Calculated properties

## CuPt-ordered GaAlAs2 in R3m, neutral As vacancy (next to 1 Al and 3 Ga), 28-atom cell
GGA-PBEsol results
mean outward shift of the defect site's first shell of neighbours: -0.283 Å
largest shift of a host atom: 0.305 Å

## As4P in Cm, neutral point defect v(As) (site 3 of 8), simulation box of 30 atoms
PBE+D3(BJ) results
mean outward shift of the defect site's first shell of neighbours: -0.051 Å
largest shift of a host atom: 0.209 Å

## AlNbO4 in I-4m2, neutral point defect Al(Nb), simulation box of 30 atoms
r2SCAN meta-GGA results
mean outward shift of the defect site's first shell of neighbours: -0.020 Å
largest shift of a host atom: 0.098 Å

## In2GaAl3As6 in C2/m, neutral point defect v(Al) (site 2 of 2), simulation box of 36 atoms
r2SCAN meta-GGA results
mean outward shift of the defect site's first shell of neighbours: -0.097 Å
largest shift of a host atom: 0.776 Å

## AlIn3P4 in P-43m, neutral Al-on-In antisite, 32-atom cell
GGA-PBEsol results
mean outward shift of the defect site's first shell of neighbours: -0.136 Å
largest shift of a host atom: 0.136 Å

## wurtzite SiC, neutral point defect v(Si), simulation box of 36 atoms
r2SCAN meta-GGA results
mean outward shift of the defect site's first shell of neighbours: 0.180 Å
largest shift of a host atom: 0.180 Å

## Ta3TiC4 in Pm-3m, neutral Ti vacancy, 32-atom cell
GGA-PBE results
mean outward shift of the defect site's first shell of neighbours: 0.057 Å
largest shift of a host atom: 0.057 Å

## Ge3Si3N8 in Pm, neutral Ge vacancy (site 1 of 3), 28-atom cell
GGA-PBE results
mean outward shift of the defect site's first shell of neighbours: -0.030 Å
largest shift of a host atom: 0.205 Å